Computed values

HSE06 on r²SCAN+rVV10 geometries gives ZB ZnO containing 4.17% magnesium (cation basis) (stress-free, one quasi-random Zn46Mg2O48 cell) (remark: not checked against measurements) a VBM relative to wurtzite, aligned at the anions of 0.01 eV and a CBM relative to wurtzite CBM (aligned at the anions) of -0.11 eV.
r²SCAN+rVV10 gives Ge-doped wurtzite GaN with Ge on 12.5% of cation sites and charge-compensating vacancies on 4.17% of cation sites (stress-free, one quasi-random Ga40Ge6N48 cell, lowest unconstrained path found for polarization reversal in 48 formula units) a volume per cation at the transition state of 22.97 Å3, a c/a ratio in the transition-state geometry of 1.642 and a calculated VBM–CBM gap (at the transition state) of 1.2 eV.
PBEsol ΔSCF on r²SCAN+rVV10 geometries gives a C atom (in C2H5N; bonded to 3 H and N) of the adsorbed product of the step NMe2* → MeN=CH2* + H* (earlier: NMe2 is adsorbed alone) on clean Mo(110) (coverage 0.89 per nm²) (remark: not checked against measurements; the product may have lower forms) a core-level C 1s binding-energy shift (relative to C bonded to 3 H and N in gaseous HNMe2, after adding the adsorbate-free surface's work function) of -1.30 eV.
hybrid DFT (HSE06) gives F at an interstitial site (F_i) in HfZrO4 (hafnium zirconium oxide) in Cmmm (with the pure elements as reservoirs) (remark: a lower state may be missing; not checked against measurements) a defect formation enthalpy with the Fermi energy at midgap of -0.90 eV, a favored charge state for the Fermi level at the gap center of -1 e and an E_f(q = -1, EF = E_VBM) of 1.76 eV.
ωB97X-D3(BJ) predicts that the transition state of the gas-phase oxidative addition Rh(C2H4)2(acac) + H2O → RhH(C2H4)2(acac)(OH) (singlet path; acac: acetylacetonate) has an absolute value of the imaginary frequency of 1409 cm^-1, a r(C–H) for the extra bond linking the two reactants of 1.42 Å, a bond order (Mayer) of the additional C···H bonding interaction between the reactants of 0.41 and a Hirshfeld charge of the first reactant fragment of 0.13 e.
DFT (r2SCAN) predicts that oxygen vacancy (V_O) close to the interface between amorphous SiO2 and amorphous InGaZnO4 (model 2) (5.3 Å into the amorphous SiO2 from interface 2, total charge 0, reaction: Si-Si + H2 → Si-H + H-Si) (remark: one path at one site in one model; may include a change elsewhere in the stack; not checked against measurements) has an Ea,fwd of 1.54 eV, an activation energy of the reverse reaction of 3.52 eV and an energy of the final state relative to the initial state of -1.97 eV.
HSE06 on r²SCAN geometries gives an O atom (bonded to 2 In, 1 Ga and 1 Zn; to 2 In and 1 Ga without the defect; 3.02 Å from the defect) at an O vacancy holding one H (charge -1; as H on metal; the missing O was bonded to 2 In and 1 Ga; nearest metals Zn at 1.5 Å, In at 1.9 Å, Zn at 2.1 Å, Zn at 2.6 Å and Ga at 3.0 Å) in melt-quenched amorphous InGaZnO4 (quench rate 270 K/ps) (remark: such values missed their lab check; a learned potential made the glass; metals trap two of the electrons, and in HSE06 such forms are almost never as stable as charge +1; includes a lasting rearrangement of the glass) a ¹⁷O quadrupolar coupling constant C_Q of -1.86 MHz.
rev-vdW-DF2 gives an ordered monolayer of the alkyne C6H10 (Ge-H* + R-C≡CH → Ge-CH=CHR*, R = butyl) on Ge(100)-(2×1):H with one H per dimer Ge (3.13 molecules per nm², 1 per cell) (remark: this kind of calculation missed its lab check; such changes were mostly too negative) a work function shift ΔΦ on coating (vacuum-level step, excluding band bending) of -0.80 eV.